Computed values

BiTiF6 (R-3), -0.75% uniaxial strain along [0001] / PBEsol+DMFT / largest long-lived d-shell local moment in the paramagnetic state 0.976 Bohr magnetons / highest instantaneous on-site magnetic moment of the d electrons 1.203 Bohr magnetons